First-principles data

Crystal & Symmetry & System & Theory & Remark & Result \\
\hline
Ni2Si & Pnma & r2SCAN structure, axes b < a < c & HSE06 & - & ballistic conductance per area (across the (111) plane) 0.636 ×10¹⁵ S/m² \\
Mo & Im-3m & - & PBEsol & not checked against measurements & ballistic conductance per area (across the (001) plane) 1.31 ×10¹⁵ S/m²; ballistic conductance per area (across the (110) plane) 1.23 ×10¹⁵ S/m²; ballistic conductance per area (across the (111) plane) 1.29 ×10¹⁵ S/m²; ballistic conductance per area (mean over all planes) 1.28 ×10¹⁵ S/m² \\
KC8 & Fddd & r2SCAN structure, axes a < b < c & r²SCAN & - & ballistic conductance per area (across the (001) plane) 0.0769 ×10¹⁵ S/m²; ballistic conductance per area (across the (100) plane) 0.478 ×10¹⁵ S/m²; ballistic conductance per area (across the (010) plane) 0.458 ×10¹⁵ S/m²; ballistic conductance per area (across the (110) plane) 0.459 ×10¹⁵ S/m²; ballistic conductance per area (across the (101) plane) 0.467 ×10¹⁵ S/m²; ballistic conductance per area (across the (011) plane) 0.427 ×10¹⁵ S/m² \\
La$_{2}$Li$_{2}$Ge$_{3}$ & No. 63 & crystal structure from r2SCAN, cell edges a, c, b in order of increasing length & r²SCAN & - & ballistic conductance per area (across the (111) plane) 0.115 ×10¹⁵ S/m² \\
hexagonal vanadium diboride & - & - & HSE06 & not checked against measurements; this method has a lower state, which isn't used & ballistic conductance per area (across the (0001) plane) 1.15 ×10¹⁵ S/m²; ballistic conductance per area (across the (10-10) plane) 0.919 ×10¹⁵ S/m²; ballistic conductance per area (across the (11-20) plane) 0.918 ×10¹⁵ S/m²; ballistic conductance per area (across the (10-11) plane) 0.994 ×10¹⁵ S/m²; ballistic conductance per area (mean over all planes) 0.985 ×10¹⁵ S/m² \\
ε-InAu$_{3}$ & - & crystal structure from r2SCAN, cell edges a, c, b in order of increasing length & r²SCAN & - & ballistic conductance per area (across the (001) plane) 0.723 ×10¹⁵ S/m²; ballistic conductance per area (across the (100) plane) 0.833 ×10¹⁵ S/m²; ballistic conductance per area (across the (010) plane) 0.808 ×10¹⁵ S/m²; ballistic conductance per area (across the (110) plane) 0.843 ×10¹⁵ S/m²; ballistic conductance per area (across the (101) plane) 0.807 ×10¹⁵ S/m²; ballistic conductance per area (across the (011) plane) 0.771 ×10¹⁵ S/m² \\
Pd$_{5}$Ba & No. 191 & r²SCAN geometry & LAK & - & ballistic conductance per area (across the (0001) plane) 0.733 ×10¹⁵ S/m²; ballistic conductance per area (across the (10-10) plane) 0.507 ×10¹⁵ S/m²; ballistic conductance per area (across the (11-20) plane) 0.510 ×10¹⁵ S/m²; ballistic conductance per area (across the (10-11) plane) 0.708 ×10¹⁵ S/m² \\
body-centered cubic magnesium & - & r²SCAN geometry & HSE06 & the lattice has imaginary phonons at 295 K in one or more functionals & ballistic conductance per area (across the (001) plane) 0.845 ×10¹⁵ S/m²; ballistic conductance per area (across the (110) plane) 0.863 ×10¹⁵ S/m²; ballistic conductance per area (across the (111) plane) 0.873 ×10¹⁵ S/m² \\
cubic Laves phase Cr$_{2}$Ta & - & r²SCAN geometry & LAK & - & ballistic conductance per area (across the (001) plane) 0.698 ×10¹⁵ S/m²; ballistic conductance per area (across the (110) plane) 0.704 ×10¹⁵ S/m²; ballistic conductance per area (across the (111) plane) 0.708 ×10¹⁵ S/m² \\
GaPdSc & No. 62 & r2SCAN-optimized geometry with lattice parameters b < a < c & PBEsol & - & ballistic conductance per area (across the (001) plane) 0.410 ×10¹⁵ S/m²; ballistic conductance per area (across the (100) plane) 0.670 ×10¹⁵ S/m²; ballistic conductance per area (across the (010) plane) 0.544 ×10¹⁵ S/m²; ballistic conductance per area (across the (110) plane) 0.633 ×10¹⁵ S/m²; ballistic conductance per area (across the (101) plane) 0.618 ×10¹⁵ S/m²; ballistic conductance per area (across the (011) plane) 0.516 ×10¹⁵ S/m² \\
CuLuAs$_{2}$ & No. 129 & r²SCAN geometry & r²SCAN & - & ballistic conductance per area (across the (001) plane) 0.0849 ×10¹⁵ S/m²; ballistic conductance per area (across the (100) plane) 0.510 ×10¹⁵ S/m²; ballistic conductance per area (across the (110) plane) 0.438 ×10¹⁵ S/m²; ballistic conductance per area (across the (101) plane) 0.476 ×10¹⁵ S/m²; ballistic conductance per area (across the (111) plane) 0.423 ×10¹⁵ S/m² \\
Lu4Ru7Ge6 & Im-3m & r2SCAN structure & PBEsol & - & ballistic conductance per area (across the (001) plane) 0.311 ×10¹⁵ S/m²; ballistic conductance per area (across the (110) plane) 0.313 ×10¹⁵ S/m²; ballistic conductance per area (across the (111) plane) 0.317 ×10¹⁵ S/m² \\
PbZnBa & No. 194 & r²SCAN geometry & r²SCAN & - & ballistic conductance per area (across the (0001) plane) 0.0367 ×10¹⁵ S/m²; ballistic conductance per area (across the (10-10) plane) 0.0679 ×10¹⁵ S/m²; ballistic conductance per area (across the (11-20) plane) 0.0687 ×10¹⁵ S/m²; ballistic conductance per area (across the (10-11) plane) 0.0649 ×10¹⁵ S/m² \\
L12 scandium trialuminide & No. 221 & - & PBEsol & not checked against measurements & ballistic conductance per area (across the (001) plane) 0.585 ×10¹⁵ S/m²; ballistic conductance per area (across the (110) plane) 0.577 ×10¹⁵ S/m²; ballistic conductance per area (across the (111) plane) 0.550 ×10¹⁵ S/m²; ballistic conductance per area (mean over all planes) 0.574 ×10¹⁵ S/m² \\
CuTi$_{2}$ & No. 139 & r²SCAN geometry & r²SCAN & - & ballistic conductance per area (across the (001) plane) 0.369 ×10¹⁵ S/m²; ballistic conductance per area (across the (100) plane) 0.479 ×10¹⁵ S/m²; ballistic conductance per area (across the (110) plane) 0.475 ×10¹⁵ S/m²; ballistic conductance per area (across the (101) plane) 0.471 ×10¹⁵ S/m²; ballistic conductance per area (across the (111) plane) 0.472 ×10¹⁵ S/m² \\
ε-SnCu$_{3}$ & No. 59 & cell chosen so that a < b & RPBE & not checked against measurements & ballistic conductance per area (across the (001) plane) 0.685 ×10¹⁵ S/m²; ballistic conductance per area (across the (100) plane) 0.710 ×10¹⁵ S/m²; ballistic conductance per area (across the (010) plane) 0.741 ×10¹⁵ S/m²; ballistic conductance per area (across the (110) plane) 0.739 ×10¹⁵ S/m²; ballistic conductance per area (across the (101) plane) 0.735 ×10¹⁵ S/m²; ballistic conductance per area (across the (011) plane) 0.705 ×10¹⁵ S/m² \\
Th3P4-type La$_{3}$Se$_{4}$ & - & r²SCAN geometry & HSE06 & without dispersion, so weakly bound layers or chains may lie too far apart & ballistic conductance per area (across the (001) plane) 0.283 ×10¹⁵ S/m²; ballistic conductance per area (across the (110) plane) 0.289 ×10¹⁵ S/m²; ballistic conductance per area (across the (111) plane) 0.304 ×10¹⁵ S/m² \\
Cr$_{5}$B$_{3}$ & No. 140 & r²SCAN geometry & LAK & - & ballistic conductance per area (across the (001) plane) 0.959 ×10¹⁵ S/m²; ballistic conductance per area (across the (100) plane) 0.880 ×10¹⁵ S/m²; ballistic conductance per area (across the (110) plane) 0.882 ×10¹⁵ S/m²; ballistic conductance per area (across the (101) plane) 0.919 ×10¹⁵ S/m²; ballistic conductance per area (across the (111) plane) 0.910 ×10¹⁵ S/m² \\
dibarium nitride & No. 166 & r²SCAN geometry & LAK & without dispersion, so weakly bound layers or chains may lie too far apart & ballistic conductance per area (across the (0001) plane) 0.0446 ×10¹⁵ S/m²; ballistic conductance per area (across the (10-10) plane) 0.218 ×10¹⁵ S/m²; ballistic conductance per area (across the (11-20) plane) 0.226 ×10¹⁵ S/m²; ballistic conductance per area (across the (10-11) plane) 0.216 ×10¹⁵ S/m² \\
hcp cesium & - & r²SCAN geometry & PBEsol & - & ballistic conductance per area (across the (0001) plane) 0.236 ×10¹⁵ S/m²; ballistic conductance per area (across the (10-10) plane) 0.227 ×10¹⁵ S/m²; ballistic conductance per area (across the (11-20) plane) 0.236 ×10¹⁵ S/m²; ballistic conductance per area (across the (10-11) plane) 0.224 ×10¹⁵ S/m² \\
In$_{2}$AuCa & No. 63 & crystal structure from r2SCAN, cell edges a, c, b in order of increasing length & HSE06 & - & ballistic conductance per area (across the (001) plane) 0.353 ×10¹⁵ S/m²; ballistic conductance per area (across the (100) plane) 0.409 ×10¹⁵ S/m²; ballistic conductance per area (across the (010) plane) 0.318 ×10¹⁵ S/m²; ballistic conductance per area (across the (110) plane) 0.400 ×10¹⁵ S/m²; ballistic conductance per area (across the (101) plane) 0.401 ×10¹⁵ S/m²; ballistic conductance per area (across the (011) plane) 0.355 ×10¹⁵ S/m² \\
InPt$_{4}$La & No. 216 & r²SCAN geometry & LAK & - & ballistic conductance per area (across the (001) plane) 0.355 ×10¹⁵ S/m²; ballistic conductance per area (across the (110) plane) 0.366 ×10¹⁵ S/m²; ballistic conductance per area (across the (111) plane) 0.361 ×10¹⁵ S/m² \\
Ni$_{4}$Ta$_{5}$P$_{4}$ & No. 87 & r²SCAN geometry & r2SCAN+SOC & - & ballistic conductance per area (across the (001) plane) 0.312 ×10¹⁵ S/m²; ballistic conductance per area (across the (100) plane) 0.284 ×10¹⁵ S/m²; ballistic conductance per area (across the (110) plane) 0.281 ×10¹⁵ S/m²; ballistic conductance per area (across the (101) plane) 0.307 ×10¹⁵ S/m²; ballistic conductance per area (across the (111) plane) 0.303 ×10¹⁵ S/m² \\
ScNiAl$_{2}$ & No. 63 & crystal structure from r2SCAN, cell edges a, c, b in order of increasing length & HSE06 & - & ballistic conductance per area (across the (001) plane) 0.356 ×10¹⁵ S/m²; ballistic conductance per area (across the (100) plane) 0.550 ×10¹⁵ S/m²; ballistic conductance per area (across the (010) plane) 0.415 ×10¹⁵ S/m²; ballistic conductance per area (across the (110) plane) 0.558 ×10¹⁵ S/m²; ballistic conductance per area (across the (101) plane) 0.504 ×10¹⁵ S/m²; ballistic conductance per area (across the (011) plane) 0.411 ×10¹⁵ S/m² \\
RhZrP & No. 62 & r2SCAN-optimized geometry with lattice parameters b < a < c & LAK & its Fermi surface is small, so slight doping could change this greatly & ballistic conductance per area (across the (001) plane) 0.0455 ×10¹⁵ S/m²; ballistic conductance per area (across the (100) plane) 0.0425 ×10¹⁵ S/m²; ballistic conductance per area (across the (010) plane) 0.0438 ×10¹⁵ S/m²; ballistic conductance per area (across the (110) plane) 0.0435 ×10¹⁵ S/m²; ballistic conductance per area (across the (101) plane) 0.0437 ×10¹⁵ S/m²; ballistic conductance per area (across the (011) plane) 0.0442 ×10¹⁵ S/m² \\
Be$_{3}$Ta & No. 166 & r²SCAN geometry & HSE06 & - & ballistic conductance per area (across the (0001) plane) 0.362 ×10¹⁵ S/m²; ballistic conductance per area (across the (10-10) plane) 0.421 ×10¹⁵ S/m²; ballistic conductance per area (across the (11-20) plane) 0.415 ×10¹⁵ S/m²; ballistic conductance per area (across the (10-11) plane) 0.419 ×10¹⁵ S/m² \\
potassium & No. 229 & r²SCAN geometry & LAK & - & ballistic conductance per area (across the (001) plane) 0.328 ×10¹⁵ S/m²; ballistic conductance per area (across the (110) plane) 0.327 ×10¹⁵ S/m²; ballistic conductance per area (across the (111) plane) 0.327 ×10¹⁵ S/m² \\
alpha-pentatantalum trisilicide & - & r²SCAN geometry & LAK & - & ballistic conductance per area (across the (001) plane) 0.442 ×10¹⁵ S/m²; ballistic conductance per area (across the (100) plane) 0.425 ×10¹⁵ S/m²; ballistic conductance per area (across the (110) plane) 0.433 ×10¹⁵ S/m²; ballistic conductance per area (across the (101) plane) 0.433 ×10¹⁵ S/m²; ballistic conductance per area (across the (111) plane) 0.437 ×10¹⁵ S/m² \\
orthorhombic AlPdY & - & r2SCAN-optimized geometry with lattice parameters b < a < c & PBEsol & - & ballistic conductance per area (across the (111) plane) 0.422 ×10¹⁵ S/m² \\
C54 titanium disilicide & - & r2SCAN-relaxed structure, a < b < c & LAK & - & ballistic conductance per area (across the (111) plane) 0.644 ×10¹⁵ S/m² \\
D022 Al3Ta & I4/mmm & D022 structure & RPBE & not checked against measurements & ballistic conductance per area (across the (001) plane) 0.149 ×10¹⁵ S/m²; ballistic conductance per area (across the (100) plane) 0.127 ×10¹⁵ S/m²; ballistic conductance per area (across the (110) plane) 0.124 ×10¹⁵ S/m²; ballistic conductance per area (across the (101) plane) 0.136 ×10¹⁵ S/m²; ballistic conductance per area (across the (111) plane) 0.130 ×10¹⁵ S/m²; ballistic conductance per area (mean over all planes) 0.139 ×10¹⁵ S/m² \\
costibite CoSbS & Pmn21 & r2SCAN structure, axes a < b < c & r2SCAN+SOC & its Fermi surface is small, so slight doping could change this greatly; it has a gap, or nearly one, in some functional, so may be no metal & ballistic conductance per area (across the (111) plane) 0.0148 ×10¹⁵ S/m² \\